First-principles data

Rb$_2$ZrBr$_6$, (111)-oriented film, ~12 Å thick, indexed on the ordered crystal's axes, outermost Rb replaced by Cs by PBEsol → E$_{vac}$ − E$_{VBM}$ 6.16 eV
ordered Mg$_{0.4}$Cd$_{0.6}$S [R$\bar{3}$m, no. 166], (11$\bar{2}$0) surface plane, film 7.5 angstroms in thickness by r2SCAN+D4 → calculated minimum direct band gap 1.148 eV
Fe2Co2Al7 [C2/m] by PET-OMat-S (machine-learned potential) → bulk elastic modulus 130 GPa
NbSn$_4$S$_8$Se$_2$ [P$\bar{3}$m1, no. 164], Sb$_{Sn}$ center (next to 3 S and 3 Se), 1 out of 16 by HSE06+D3(BJ) → average DOS within approximately ±0.4 eV of the Fermi level 0.173 states/eV per atom
rock-salt LuS [Fm-3m] by PET-MAD-S 1.6 (machine-learned potential) → modulus of rigidity (Hill average) 53.84 GPa, aggregate Young's modulus Y (VRH) 138.0 GPa, elastic tensor component C$_{11}$ 266.0 GPa, elastic tensor component C$_{12}$ 25.11 GPa, elastic tensor component C$_{44}$ 29.24 GPa, Hill-averaged Poisson ratio 0.282
Rb$_2$InGaAs$_2$O [Cm, no. 8] by PBEsol → enthalpy of formation -0.79 eV per atom
Ti2CSb [R-3m], (11-20) surface, 6.4 Å film by PBEsol → vacuum work function 3.94 eV
Mo2ReS5Te [Cm], sheet, 2 layers by rVV10 (remark: doubtful) → vacuum work function 4.81 eV
MgLa$_2$Au$_3$Ga$_4$ [P$\bar{4}$m2, no. 115], V$_{Ga}$[0] center (site 3 of 3), 30-atom simulation cell, with respect to the elemental phases by PBEsol → defect formation energy 1.36 eV
V$_3$W$_4$C$_2$N$_5$ [P3m1, no. 156], Si$_{C}$ center (site 1 of 2), x_Si = 25% by HSE06 → average DOS within approximately ±0.4 eV of the Fermi level 0.280 states/eV per atom
Ca$_2$Pd$_3$Au [R$\bar{3}$m, no. 166], H$_{i}$[0] center, 24-atom simulation cell, with respect to the elemental phases by HSE06 (remark: doubtful: it includes the strain energy of another functional's geometry) → defect formation energy 0.10 eV
MoRu$_3$Al$_2$ [Cmmm, no. 65] by WC (remark: doubtful: it includes the strain energy of another functional's geometry) → enthalpy of formation -0.50 eV per atom
Pb2O3, (001) film, about 9 Å thick, with Sn for the outermost Pb by HSE06 → calculated minimum direct band gap 1.565 eV
BiIn$_3$S$_6$ [P2$_1$/m, no. 11], (010) surface plane, film 3.9 angstroms in thickness by HISS+SOC → calculated E$_{gap}$ 2.72 eV
Hf$_5$MoN$_6$ [P$\bar{6}$2m, no. 189], (10$\bar{1}$0) surface plane, film 9.2 angstroms in thickness by HSE06 → calculated E$_{gap}$ 0.00 eV
PtSe$_2$Br$_2$ [C2/m, no. 12], two-dimensional crystal, 3-layer by LDA → E$_{vac}$ − E$_{CBM}$ 5.36 eV
HfPt$_6$Ag [P4/mmm, no. 123], V$_{Hf}$[0] center, supercell of 32 atoms by r2SCAN → average outward displacement of the defect's nearest neighbors -0.052 Å, maximum atomic displacement in the host lattice 0.056 Å
Nb$_2$VCN$_2$ [Pm, no. 6], O$_{C}$ center (site 1 of 2), 1 out of 4 by r2SCAN → a-axis length 5.819 Å, length of lattice vector b 2.808 Å, unit cell dimension c 7.686 Å, ⟨d⟩ from the doped site to its 6 NNs 2.211 Å, change in cell volume per atom -0.409 %
AgCu2PS4 [Pmn21], Li substituting for P, 1 in 4 by HSE06 (remark: doubtful: this method may have relaxed the cell to another structure than the given one) → calculated largest E$_g$ near the Fermi energy 1.547 eV, calculated energy separation between the highest filled and lowest empty states 0.051 eV
TaRh5Ga4 [P4/mmm], (110) surface, 8.3 Å film by HSEsol → calculated E$_{gap}$ 0.00 eV
Sc2PdAg [Fm-3m] by PBEsol → bulk elastic modulus 108 GPa
Ag$_2$PbSnCl$_6$ [R3, no. 146], V$_{Cl}$[0] center (site 1 of 2), supercell of 30 atoms by PBE0 (remark: doubtful) → calculated largest E$_g$ near the Fermi energy 1.636 eV
Ru2AuAl3 [P4/mmm], (110) surface, 10.9 Å film by HSE06 (remark: doubtful: it includes the strain energy of another functional's geometry) → surface energy 1.94 J m-2
CoPt$_2$Cu$_2$ [R3m, no. 160] by MACE-MPA-0 (machine-learned potential) → elastic tensor component C$_{44}$ 55.76 GPa, Hill-averaged Poisson ratio 0.333, longitudinal wave velocity of the polycrystalline aggregate 4.504 km/s, transverse wave speed c$_T$ in a polycrystalline solid 2.253 km/s, Debye temperature from elastic constants 315.6 K